## a free-standing (011) film of 12 cation layers cut from non-polar orthorhombic (Pbcn) HfO2, indexed on a 4.9 × 5.7 × 5.2 Å cell, bare
r2SCAN+rVV10 results
remark: the same calculation in HSE06 missed its lab check; the k-mesh can miss a band edge
ionization energy from the bulk VBM averaged over both surfaces: 8.02 eV

## a free-standing (110) film of 8 cation layers cut from polar orthorhombic (Pca21) ZrO2, polar axis c, with 3 HF taken up on each face per 37 Å² cell
r2SCAN+rVV10 results
remark: the same calculation in HSE06 missed its lab check; sensitive to the arrangement of H; the k-mesh can miss a band edge
ionization energy from the bulk VBM averaged over both surfaces: 7.87 eV

## m-Hf0.5Zr0.5O2 (010) slab in vacuum (P21/c, 6 cation layers), ordering: alternating Hf/Zr planes, surface substitution: O → NH, 2 per face per cell, cell area: 27 Å²
r2SCAN+rVV10 results
remark: not checked against measurements; sensitive to the arrangement of H; the k-mesh can miss a band edge
mean ionization potential (IP) of the top and bottom surfaces: 5.70 eV
mean electron affinity of the two faces: 1.85 eV
computed bandgap energy (counting any surface states): 3.86 eV